Cd2HgF6 (space group C2/c) | DFT-LDA | highest zone-centre vibration of the computed cell: 402.2 cm⁻¹ | energy relative to the Immm order: 0.088 meV/atom
CuO, sheet | SevenNet-l3i5 (machine-learned potential) | highest zone-centre vibration of the computed cell: 602.0 cm⁻¹
BaSrHfNbO6 (space group P42/mmc) | MACE-MPA-0 (machine-learned potential) | highest zone-centre vibration of the computed cell: 704.7 cm⁻¹ | energy relative to the F-43m order: -2.516 meV/atom
Sr2ScNbO6 (space group I4/mmm) | SevenNet-l3i5+D3(BJ) (machine-learned potential) | highest zone-centre vibration of the computed cell: 830.2 cm⁻¹ | energy relative to the Amm2 order: -33.35 meV/atom
Li2TeO3 (space group Cmm2) | MACE-MPA-0+D3(BJ) (machine-learned potential) | highest zone-centre vibration of the computed cell: 718.9 cm⁻¹
MnSe (space group R-3m), +1% biaxial strain in the (11-20) plane | SevenNet-0 (machine-learned potential) | highest zone-centre vibration of the computed cell: 193.3 cm⁻¹ | energy relative to the unstrained cell: 1.643 meV/atom | mean in-plane stress, positive in tension: 1.300 GPa
rhombohedral Sb (space group R-3m) | DFT-LDA | highest zone-centre vibration of the computed cell: 148.3 cm⁻¹
CdO (space group Fm-3m) | DFT (PBEsol) | highest zone-centre vibration of the computed cell: 432.1 cm⁻¹